Calculated properties

tetragonal Ti2MoSn (P4_2/mmc, tetragonal) | PET-OMat-S (machine-learned potential) | formation energy per atom: -0.24 eV per atom
monoclinic MoPdS4 (P2_1/c, monoclinic) | DFT-HSE06 | formation energy per atom: -0.32 eV per atom
tetragonal ZrAgGe2 (P4/nmm, tetragonal) | MS-B86bl (remark: doubtful: it includes the strain energy of another functional's geometry) | formation energy per atom: -0.46 eV per atom
cubic Cu3NiTe4 (P-43m, cubic) | DFT-r2SCAN | formation energy per atom: -0.06 eV per atom
MnAl2SnO6 (R3) | DFT-HSE06 | formation energy per atom: -2.41 eV per atom
orthorhombic AgPSe (Pnma, orthorhombic) | DFT-HSE06 (remark: doubtful: it includes the strain energy of another functional's geometry) | formation energy per atom: -0.10 eV per atom
rhombohedral Ba3Te2O9 (R-3m, rhombohedral) | DFT-PBEsol | formation energy per atom: -2.04 eV per atom
La2BiTe (Cmme) | DFT (LDA) | formation energy per atom: -1.40 eV per atom
tetragonal EuCo4As3 (P4/mmm, tetragonal) | MACE-MPA-0 (machine-learned potential) | formation energy per atom: -0.44 eV per atom
tetragonal Sc4PtAg3 (P4/mmm, tetragonal) | MS-B86bl | formation energy per atom: -0.59 eV per atom
TiMn2S6 (P-3m1) | rev-vdW-DF2 | formation energy per atom: -0.95 eV per atom
Ni3GeSe4 (Pc) | DFT-HSE06 (remark: doubtful: it includes the strain energy of another functional's geometry) | formation energy per atom: -0.15 eV per atom